HSE06 on r²SCAN geometries gives Ge-site Al impurity at the 90-degree Shockley partial dislocation in cubic Ge [Fd3̄m] (Burgers vector 1/6⟨112⟩, line along ⟨110⟩, glide plane (111), core structure: glide set, with the single-period reconstruction, one defect per 16.1 Å of line) (remark: the same calculation in r2SCAN missed its lab check in Si; an electronic state is unsure) a binding energy to the dislocation (positive if they attract, Fermi level 0.04 eV above the valence band) of 0.32 eV and a binding energy to the dislocation (positive if they attract, Fermi level 0.61 eV above the valence band) of 0.32 eV.
HSE06 on r²SCAN geometries predicts that Na interstitial at the Te-core 30° Shockley partial dislocation in cubic CdTe [F4̄3m] (Burgers vector 1/6⟨112⟩ on the (111) glide plane, line ∥ ⟨110⟩, lowest core energy found, defect spacing 18.5 Å along the line) (remark: the same calculation in r2SCAN missed its lab check in Si; includes the potential of a charged line, which depends on the cell) has a binding energy to the dislocation (positive if they attract, Fermi level 0.82 eV above the valence band) of 0.83 eV and a binding energy to the dislocation (positive if they attract, Fermi level 1.46 eV above the valence band) of 0.83 eV.
r²SCAN on RPBE geometries gives tin replacing nickel at the pure edge (1/2)⟨110⟩ dislocation in cubic Ni [Fm3̄m] (1/2⟨110⟩(111) slip system, dislocation line along ⟨112⟩, one defect every 8.7 Å along the dislocation) (remark: this method missed its lab check) a binding energy to the dislocation (positive if they attract) of 0.70 eV.
HSE06 on r²SCAN geometries predicts that Zn substituting for Ga at a c-type threading screw dislocation (TSD) in hexagonal GaN [P6₃mc] (b = [0001], u = [0001], lowest-energy core of those found, linear defect density 1/(10.4 Å)) (remark: the same calculation in r2SCAN missed its lab check in Si) has a binding energy to the dislocation (positive if they attract, Fermi level 1.36 eV above the valence band) of 1.66 eV and a binding energy to the dislocation (positive if they attract, Fermi level 3.07 eV above the valence band) of 0.71 eV.
DFT-PBEsol predicts that 1/2⟨110⟩ edge dislocation with an B interstitial in cubic Ag [Fm3̄m] (1/2⟨110⟩(111) slip system, dislocation line along ⟨112⟩, one defect every 9.9 Å along the dislocation) (remark: the same calculation in r2SCAN missed its lab check) has a binding energy to the dislocation (positive if they attract) of 0.29 eV.
DFT-r2SCAN gives In-on-Ga substitution at the P-core perfect 60° dislocation of cubic GaP [F4̄3m] (Burgers vector 1/2⟨110⟩, line along ⟨110⟩, glide plane (111), core structure: glide set, with a 5/7 ring and a single period, one defect per 15.4 Å of line) (remark: this method missed its lab check in Si) a binding energy to the dislocation (positive if they attract, Fermi level 0.38 eV above the valence band) of 0.56 eV and a binding energy to the dislocation (positive if they attract, Fermi level 1.11 eV above the valence band) of 0.56 eV.
dielectric-dependent r²SCAN hybrid on r²SCAN geometries predicts that interstitial N at the Si core of the Lomer edge dislocation in SiC [F-43m] (Burgers vector 1/2⟨110⟩, line along ⟨110⟩, glide plane (001), core structure: 5/7 ring, one defect per 12.3 Å of line) (remark: the same calculation in r2SCAN missed its lab check in Si; may be much too strong, as the cell's other dislocations add to the shear; the crystal between the cell's cores is strongly sheared) has a binding energy to the dislocation (positive if they attract, Fermi level at mid-gap, charge 0 at the core and +1 in the bulk) of 4.13 eV.
HSE06 on r²SCAN geometries predicts that Zn_Ga at the Ga core of the 30° Shockley partial dislocation in cubic GaSb [F4̄3m] (Burgers vector 1/6⟨112⟩, line along ⟨110⟩, glide plane (111), core structure: glide set, with its core atoms paired along the line, one defect per 17.3 Å of line) (remark: the same calculation in r2SCAN missed its lab check in Si; only the best place tried, as it's hardly bound or is repelled; includes the potential of a charged line, which depends on the cell; an electronic state is unsure) has a binding energy to the dislocation (positive if they attract, charge -1) of 0.02 eV.